{"formula": "amorphous Ru50Zr50 with one Zr atom replaced by In", "case": "mean over sites", "xc": "PBEsol on r2SCAN geometries", "remark": "the same calculation in r2SCAN missed its lab check; a learned potential made the glass; only 1 site gave a value; sites were chosen for an easy hop of the host's atom", "vacancy-hop activation energy relative to Zr self-diffusion (migration barrier difference minus binding energy) [eV]": -0.10}
{"formula": "amorphous Zr41Si11N48 with one Zr atom replaced by Ge", "case": "mean over sites", "xc": "r2SCAN meta-GGA", "remark": "not checked against measurements; a learned potential made the glass; other atoms move most in some hops; some hops differ from the host atom's; sites were chosen for an easy hop of the host's atom", "vacancy-hop activation energy relative to Zr self-diffusion (migration barrier difference minus binding energy) [eV]": -1.27}